Simulation summary

Compound, System, Method, Remark, ¹⁷O quadrupolar coupling constant C_Q [MHz]
a-InGaZnO4 (cooling rate 270 K/ps), "O atom (bonded to 1 In, 1 Ga and 1 Zn; 3.73 Å from the defect) at an O vacancy holding two H (charge 0; as two H on metals; the missing O was bonded to 2 Ga and 1 Zn; nearest metals Zn at 1.8 Å, Ga at 2.0 Å, Ga at 2.2 Å, In at 3.6 Å and Zn at 3.7 Å)", HSE06 on r2SCAN geometries, such values missed their lab check; a learned potential made the glass; includes a lasting rearrangement of the glass, 5.29